Calculated properties

Task: estimate the r2SCAN+rVV10 with HSE06 band edges result for a film of rhombohedral Ni3Se2 (01-12) on hexagonal SrTa4O11 (10-12) (remark: this method failed a lab check: a barrier's change between two metals on one substrate).
Answer: n-type SBH 2.03 eV and p-type SBH 2.88 eV

Q: What does r2SCAN+rVV10 with HSE06 band edges give for a film of cubic ScPt3 (100) on chalcopyrite CaGeN2 (001) (remark: this method failed a lab check: a barrier's change between two metals on one substrate)?
A: The n-type SBH is 2.15 eV and the p-type SBH is 1.86 eV.

Q: What does r2SCAN+rVV10 give for orthorhombic AlInN2 (010) [wurtzite (10-10)] on cubic BaO (100), coincidence cell 2?
A: The work of separation W_sep is 1.02 J/m2, the shortest interatomic distance across the interface is 2.17 Å and the interface dipole is 2.44 eV.

Q: What does r2SCAN+rVV10 with HSE06 band edges give for a vertical InOBr/GeS heterostructure of monolayers (remark: this method failed a lab check: barrier for holes)?
A: The valence-band offset (bottom layer minus the top layer) is 2.47 eV.

Task: estimate the HSE06 with r2SCAN's spin-orbit shift result for a vertical WTeS/MoSSe heterostructure of monolayers.
Answer: theoretical E_g(bottom layer) 1.94 eV and theoretical E_g(top layer) 1.65 eV

Q: What does r2SCAN+rVV10 with HSE06 band edges give for a vertical HfSSe/HfS2 heterostructure of monolayers (remark: this method failed a lab check: barrier for holes)?
A: The valence-band offset (bottom layer minus the top layer) is -0.674 eV.

Q: What does r2SCAN+rVV10 give for cubic Lu2Ti2O7 (100) on rock-salt KI (100)?
A: The work of separation W_sep is 0.635 J/m2, the shortest interatomic distance across the interface is 2.43 Å and the interface dipole is 0.792 eV.

Task: estimate the r2SCAN+rVV10 result for B2 TiTc (111) on hexagonal WC (10-11).
Answer: work of separation W_sep 5.49 J/m2, shortest interatomic distance across the interface 2.06 Å and contact potential difference Φ(film) − Φ(substrate) 0.0598 eV